Simulation summary

rhombohedral Al2AsBi (R3m, #160), (11-20) surface, t_film = 6.3 Å; revPBE; work function 4.7 eV
monoclinic Sb4Se3Te3 (C2/m, #12), (010) surface, t_film = 6.2 Å; DFT (PBEsol); work function 4.8 eV
hexagonal MoAl5 (P6322, #182), (10-10) surface, t_film = 12.7 Å; DFT (PBEsol); work function 4.1 eV
ZrTiSi4 (Amm2), (010) surface, 5.4 Å film; DFT (PBE); work function 4.6 eV